Within PBEsol, cubic Al3BN4 in P-43m (+1% biaxial strain parallel to (110)) is found to have a total (electronic + ionic) dielectric constant of 10.

orthorhombic potassium lithium fluoride (KLi2F3) in Immm (-0.8% biaxial strain parallel to (010)) was studied in PBEsol (remark: without LO-TO splitting), where its ω_max(Γ) equals 485 1/cm.

tetragonal ordered Mg0.5Zn0.5Sr in P4/mmm was studied in HSE06, where its formation energy from the elements equals -0.1 eV/atom.

orthorhombic LuCuOS in Cmme was studied in SevenNet-0 (machine-learned potential) (remark: without LO-TO splitting), where its ω_max(Γ) equals 574 1/cm.

Within vdW-DF-cx, tetragonal ordered Mg0.2Hg0.4Zn0.4Se in I-4m2 is found to have a calculated smallest valence-to-conduction band gap at the same k-point of 0.363 eV.

tetragonal In2GaP2Sb in I-4m2 (at 0.5 GPa) was studied in evGW0@r2SCAN, where its calculated electronic band gap equals 0.9 eV.

Within r²SCAN, tetragonal YInOSe2 in P4/nmm is found to have a formation energy from the elements of -2.0 eV/atom.

Ti6HfAl in P-6m2 was studied in MS-PBEl, where its V/N equals 18 Å³ per atom.

tetragonal intermetallic Sc4AuZn3 in P4/mmm was studied in LDA, where its density of states within about 0.2 eV of the Fermi energy equals 0.774 states/eV per atom.

Within PBEsol, rhombohedral ordered In0.75Ga0.25As0.25Sb0.75 in R3m is found to have a single-crystal elastic constant C44 of 20.94 GPa, an isotropic Poisson ratio (VRH) of 0.288, an empirical Vickers hardness estimate of 3.495 GPa, a longitudinal sound velocity v_l (polycrystalline) of 3.717 km s⁻¹, a transverse elastic wave velocity in the polycrystal of 2.027 km s⁻¹ and an elastic-constant Debye temperature T_D of 213.2 K.

Within r²SCAN, tetragonal intermetallic Ag2Ni5 in I4/mmm (remark: doubtful) is found to have a single-crystal elastic constant C44 of 74.81 GPa, an isotropic Poisson ratio (VRH) of 0.342, a longitudinal sound velocity v_l (polycrystalline) of 4.989 km s⁻¹, a transverse elastic wave velocity in the polycrystal of 2.442 km s⁻¹ and an elastic-constant Debye temperature T_D of 352.3 K.

Within r²SCAN, orthorhombic intermetallic Ta3TiV2Cu2 in Pmm2 is found to have an average distance between Ta and its 14 nearest neighbours of 2.879 angstrom.